Calculated properties

[PET-OMAD-S (machine-learned potential)] Sn2CSi5 [Cmm2], -3% [100] uniaxial strain, lateral dimensions fixed: elastic strain energy = 9.042 meV per atom, σ (uniaxial, tension positive) = -4.657 GPa
[DFT-PBE] GaScSi2O7 [C2]: electron effective mass = 0.62 mₑ
[DFT-PBEsol] B3 zinc oxide: calculated band gap = 0.59 eV [observed: band gap 3.27 eV (zinc blende)]
[MACE-MPA-0 (machine-learned potential)] cubic perovskite barium zirconate, -2% (111) biaxial strain: elastic strain energy = 10.79 meV per atom, average in-plane normal stress (+ tensile, − compressive) = -5.712 GPa
[DFT-PBEsol] Cd6S5Te [P3m1]: lowest zone-centre optic mode frequency (negative when imaginary) = 22.63 1/cm
[DFT (r2SCAN)] Ta2BaLi2O7 [I4/mmm], +1.5% [110] uniaxial strain, lateral dimensions fixed: electron effective mass = 0.46 mₑ
[SevenNet-0 (machine-learned potential)] Al2CuIrRu2 [P4/mmm]: elastic constant C44 = 76.35 GPa, polycrystalline Poisson's ratio ν (Hill average) = 0.391, longitudinal wave velocity of the polycrystalline aggregate = 5.108 km s⁻¹, S-wave velocity of the polycrystalline material = 2.164 km s⁻¹, Debye characteristic temperature from elastic data = 304.7 K
[SevenNet-l3i5 (machine-learned potential)] ordered NaIn0.5Ga0.5 [F-43m]: shear modulus (VRH average) = 4.94 GPa, Hill Young's modulus E_H = 13.75 GPa, elastic constant C11 = 24.89 GPa, elastic constant C12 = 19.60 GPa, elastic constant C44 = 7.49 GPa, polycrystalline Poisson's ratio ν (Hill average) = 0.393